Relaxed structures from a DFT study of interstitial H near the interface of GeO2 on Ge(111)

They can include metastable forms and reference structures, such as a clean host or a free molecule. Learned potentials proposed many of the starting structures, and made any amorphous part.

A periodic cell (Ge238H9O128, charge -1), relaxed in HSE06:
375
Lattice="10.0349 10.4286 0 -14.0489 10.4286 0 0.332 0.7601 27.855" pbc="T T T"
Ge -9.879 10.616 0.815
Ge 2.211 10.663 0.831
Ge 4.171 14.143 0.815
Ge -0.148 0.291 0.935
Ge -7.937 7.245 0.878
Ge 4.09 7.221 0.897
Ge -7.87 14.116 0.865
Ge 0.095 14.079 0.922
Ge 2.068 3.63 0.961
Ge -0.008 7.164 1.021
Ge -2.155 10.751 1.014
Ge -2.034 17.589 0.966
Ge -1.923 3.771 1.102
Ge 6.128 10.675 1.126
Ge -3.968 14.195 1.099
Ge -3.868 7.279 1.245
Ge -5.94 10.688 1.209
Ge -5.894 17.705 1.175
Ge -12.04 9.556 1.491
Ge 0.027 9.579 1.479
Ge -5.948 6.048 1.639
Ge 2.089 6.021 1.643
Ge -9.907 12.949 1.624
Ge -7.957 16.466 1.644
Ge 0.086 16.468 1.596
Ge 2.152 12.98 1.651
Ge 0.059 2.558 1.828
Ge -7.968 9.481 1.825
Ge 4.102 9.479 1.811
Ge -1.934 13.036 1.815
Ge 6.102 13.017 1.819
Ge -5.944 13.021 1.893
Ge -1.929 6.035 2.008
Ge 8.074 9.533 2.024
Ge -3.953 16.469 1.963
Ge -3.973 9.541 2.067
Ge -5.941 6.011 4.132
Ge 2.075 6.012 4.128
Ge -11.979 9.519 4.054
Ge 0.073 9.531 4.053
Ge -9.936 12.957 4.122
Ge 2.12 12.967 4.141
Ge -7.951 16.445 4.138
Ge 0.078 16.445 4.093
Ge 0.077 2.536 4.266
Ge -7.952 9.499 4.257
Ge 4.105 9.501 4.252
Ge -5.947 13.014 4.319
Ge -1.911 12.994 4.256
Ge 6.093 13.002 4.267
Ge -1.926 6.007 4.41
Ge 8.107 9.503 4.418
Ge -3.934 16.443 4.372
Ge -3.938 9.51 4.452
Ge 4.088 4.856 4.954
Ge -9.988 8.33 4.964
Ge 2.061 8.342 4.967
Ge -11.942 11.801 4.992
Ge -7.956 11.824 5.045
Ge 0.11 11.814 4.998
Ge 2.085 15.29 4.961
Ge 0.117 4.849 5.081
Ge -3.982 4.877 5.106
Ge -5.971 8.296 5.074
Ge 6.081 8.302 5.083
Ge -1.878 8.364 5.097
Ge 4.099 11.824 5.057
Ge 8.095 11.846 5.108
Ge -3.924 11.863 5.108
Ge -5.983 15.328 5.111
Ge -1.88 15.302 5.06
Ge -3.89 18.785 5.087
Ge 4.076 4.845 7.423
Ge -9.969 8.307 7.448
Ge 2.088 15.266 7.434
Ge 0.102 4.824 7.523
Ge -5.965 8.291 7.516
Ge 2.074 8.321 7.452
Ge 6.081 8.302 7.534
Ge -11.952 11.788 7.468
Ge -7.947 11.815 7.487
Ge -3.928 11.836 7.534
Ge 0.107 11.796 7.481
Ge 4.107 11.816 7.515
Ge 8.095 11.823 7.541
Ge -1.883 15.27 7.501
Ge -3.911 18.755 7.544
Ge -3.976 4.862 7.555
Ge -1.905 8.331 7.554
Ge -5.979 15.308 7.554
Ge -1.947 3.715 8.327
Ge 2.117 3.672 8.321
Ge -7.973 7.128 8.31
Ge 0.102 7.142 8.315
Ge 4.066 7.141 8.312
Ge -9.939 10.632 8.259
Ge -5.936 10.629 8.274
Ge 2.114 10.638 8.3
Ge 6.103 10.629 8.337
Ge -1.918 10.665 8.316
Ge 10.109 10.651 8.313
Ge -7.997 14.131 8.313
Ge 0.121 14.113 8.332
Ge -3.93 14.167 8.288
Ge -1.905 17.569 8.325
Ge -3.95 7.18 8.368
Ge 4.055 14.126 8.369
Ge -5.948 17.62 8.381
Ge 0.101 7.101 10.749
Ge -9.915 10.621 10.699
Ge -5.92 10.616 10.717
Ge -3.937 14.161 10.719
Ge -1.958 3.707 10.768
Ge 2.107 3.662 10.786
Ge -7.952 7.098 10.78
Ge 4.064 7.108 10.784
Ge -3.962 7.153 10.843
Ge 2.138 10.62 10.758
Ge 6.115 10.614 10.799
Ge -1.918 10.657 10.761
Ge -8.02 14.106 10.763
Ge 0.134 14.11 10.81
Ge 4.045 14.105 10.843
Ge -1.898 17.539 10.769
Ge -3.951 21.072 10.762
Ge -5.968 17.601 10.857
Ge -11.934 9.462 11.405
Ge 0.11 9.45 11.429
Ge -5.962 12.966 11.405
Ge 0.06 2.546 11.531
Ge -7.92 9.429 11.501
Ge -1.926 13.008 11.512
Ge -1.927 6.021 11.608
Ge 4.124 9.421 11.602
Ge -3.919 9.495 11.621
Ge 6.07 12.943 11.574
Ge -3.932 16.452 11.614
Ge -5.976 5.979 11.74
Ge 2.082 5.965 11.685
Ge 8.12 9.491 11.706
Ge -9.97 12.881 11.664
Ge 2.084 12.888 11.732
Ge -7.987 16.399 11.661
Ge 0.094 16.417 11.709
Ge -11.931 9.435 13.794
Ge 0.124 9.388 13.822
Ge -5.96 12.971 13.802
Ge 0.057 2.705 13.946
Ge -7.881 9.406 13.936
Ge -1.924 13.019 13.941
Ge -1.841 5.91 14.043
Ge 6.079 12.947 14.013
Ge 4.156 9.366 14.067
Ge -3.878 9.489 14.1
Ge -8.021 16.303 14.148
Ge -3.971 16.416 14.07
Ge 1.902 5.878 14.167
Ge 8.144 9.512 14.215
Ge -10.003 12.797 14.169
Ge 0.056 16.437 14.222
Ge -5.98 5.912 14.268
Ge 2.066 12.796 14.258
Ge -3.961 11.899 14.642
Ge -1.831 8.272 14.726
Ge -0.081 11.632 14.715
Ge -12.175 11.68 14.666
Ge -7.837 11.704 14.684
Ge -3.873 4.817 14.808
Ge 2.085 8.266 14.765
Ge -9.94 8.431 14.786
Ge 8.139 11.925 14.798
Ge -5.948 15.19 14.77
Ge -3.816 18.76 14.765
Ge 3.938 4.688 14.904
Ge 6.175 8.202 14.917
Ge -5.881 8.308 14.873
Ge 4.186 11.649 14.911
Ge -1.995 15.285 14.928
Ge 1.984 15.109 15.069
Ge -0.027 4.795 15.31
H -3.651 4.758 16.312
O -7.175 11.295 16.293
O -12.758 11.398 16.34
O -4.077 12.51 16.32
H -5.791 15.022 16.276
O -0.738 11.388 16.368
O -1.47 8.489 16.482
O 1.821 8.616 16.519
O -9.97 8.939 16.519
O 7.994 12.435 16.49
O -3.265 18.908 16.48
O 4.445 11.147 16.625
O -10.149 14.636 16.633
O 6.362 8.088 16.713
O -5.694 8.508 16.658
O 1.832 14.712 16.814
O 3.902 6.926 17.292
Ge -1.316 10.015 17.291
Ge -3.252 20.455 17.289
O -8.006 7.167 17.442
Ge -1.781 15.625 17.376
O -0.609 16.909 17.512
O -5.554 5.877 17.639
O 4.793 13.629 17.634
O -7.761 15.78 17.593
O 9.123 10.264 17.703
Ge 5.586 6.942 17.767
Ge -6.344 7.417 17.844
Ge -9.593 7.804 17.794
Ge 2.676 8.021 17.9
O -2.931 10.373 17.87
Ge -3.865 11.839 17.897
H -0.301 3.281 17.983
O 1.395 4.528 17.976
Ge -7.06 11.581 17.98
Ge 3.032 3.874 18.075
Ge 8.277 11.743 18.106
Ge 5.017 11.953 18.056
O -0.815 14.303 18.059
O -10.97 12.584 18.24
Ge 0.914 14.209 18.194
O -7.831 13.102 18.319
O -3.138 16.175 18.347
O 1.231 12.514 18.509
O -0.175 9.918 18.605
O 6.608 11.53 18.601
O -5.436 11.561 18.585
O -0.729 2.739 18.661
Ge -5.039 4.573 18.66
O -0.929 6.049 18.651
O -12.236 10.025 18.683
O 3.537 9.206 18.818
O -7.882 10.274 18.764
O -3.012 13.05 18.812
Ge -7.229 14.644 18.811
O -5.495 14.712 18.846
O -3.339 4.661 19.009
O 1.624 7.225 19.019
Ge 0.743 5.747 19.058
O -9.681 8.36 19.439
Ge -11.574 11.459 19.444
Ge -4.505 16.045 19.395
O -5.488 17.505 19.372
O 3.676 4.715 19.474
O 5.727 7.233 19.472
O -6.106 7.877 19.5
Ge 0.439 11.295 19.485
O 4.087 11.752 19.519
Ge -2.364 5.947 19.645
O -3.259 7.437 19.552
O 1.449 15.168 19.561
Ge -8.948 9.824 20.054
Ge 3.339 10.322 20.137
O 8.717 11.427 20.07
O 4.206 14.836 20.208
Ge -6.847 18.022 20.335
Ge -4.628 8.085 20.412
O -10.184 10.989 20.387
Ge -2.231 12.96 20.366
O 1.365 1.846 20.46
O 7.024 9.298 20.453
O -4.411 9.797 20.488
O 1.672 10.624 20.517
O -0.859 11.906 20.459
O -7.791 14.836 20.457
O 0.8 4.998 20.638
Ge -0.284 2.512 20.67
Ge 2.595 15.002 20.845
O -1.656 14.497 20.93
Ge -9.463 14.977 20.94
O -4.099 15.828 21.063
O -1.933 5.541 21.284
Ge 7.774 10.6 21.278
O -3.523 12.432 21.416
O -8.044 9.605 21.519
O 4.125 9.795 21.592
O -1.669 17.193 21.646
O 0.132 7.348 21.697
Ge -4.151 10.868 21.823
O 2.613 16.452 21.805
Ge -0.29 5.646 21.875
O 4.454 5.968 21.939
O -4.793 7.212 21.924
O -9.975 13.637 21.93
O 2.158 13.689 21.922
Ge -2.555 15.678 21.862
O -6.867 17.305 21.926
O 6.651 11.637 22.1
O 8.987 9.992 22.388
O -1.787 19.99 22.509
O -2.843 10.086 22.676
O -5.644 11.028 22.69
Ge -6.178 6.668 22.839
O 0.23 9.946 22.76
Ge 5.771 6.589 22.904
Ge -1.265 18.354 22.86
Ge 0.74 8.31 22.982
H 6.838 11.69 23.045
Ge -8.228 9.016 23.145
H -0.11 5.002 23.222
O 2.451 8.161 23.205
Ge 3.886 9.139 23.179
O 0.432 18.377 23.195
H -2.746 15.292 23.308
O -11.98 12.299 23.375
Ge -10.642 13.408 23.511
Ge 1.545 13.588 23.542
O -6.867 8.05 23.634
O 5.214 8.087 23.601
H -5.481 11.181 23.629
O 0.108 12.596 23.592
Ge -12.069 10.635 23.87
O -5.74 5.458 24.053
Ge 8.991 9.859 24.107
O -7.87 15.8 24.113
O 2.799 4.463 24.209
Ge 0.024 10.958 24.153
O 1.017 15.121 24.18
O -8.198 10.287 24.34
O -2.16 17.933 24.305
O -0.082 7.717 24.403
Ge -2.85 9.904 24.383
O 3.956 10.373 24.415
O -5.449 18.644 24.479
O -3.086 8.211 24.614
O 2.758 12.935 24.628
O -9.467 12.789 24.652
O -3.508 20.757 24.7
O 7.883 11.001 24.817
O -1.402 10.586 25.038
O -10.885 10.327 25.117
O -4.137 10.869 25.055
O 1.273 10.588 25.311
Ge -9.362 11.157 25.293
Ge 2.847 11.336 25.352
O -2.041 3.145 25.734
O -4.127 13.58 25.722
Ge 2.886 5.079 25.833
O -0.18 5.23 25.756
Ge -5.875 5.587 25.801
Ge 0.439 6.862 25.805
Ge 0.972 15.658 25.833
O -4.853 16.277 25.811
Ge -1.631 17.254 25.804
O -2.87 5.783 25.929
O 2.164 6.666 25.863
O -2.186 15.603 25.891
Ge -7.944 15.9 25.858
O 0.1 17.157 25.926
Ge -5.63 17.818 25.987
Ge -3.498 7.388 26.07
O -5.214 7.143 26.239
Ge 8.098 11.924 26.291
O -7.319 17.475 26.279
O 4.47 5.452 26.426
Ge -4.005 11.975 26.399
O 2.532 16.159 26.38
Ge -1.661 4.658 26.53
Ge -3.756 15.097 26.527
O -7.201 14.733 26.935
O 4.786 14.779 26.88
O -8.971 11.232 26.97
O 3.258 11.437 27.024
O 0.39 14.504 27
O 2.213 4.039 27.053
O 9.632 11.698 27.105
O -2.19 18.252 27.097
O -0.129 7.771 27.152
H 4.395 8.125 27.234
H -7.605 8.195 27.222
O 6.703 11.443 27.213
O -2.483 11.851 27.236
O -5.427 11.538 27.295
O -5.169 18.83 27.308
O -3.073 8.404 27.399
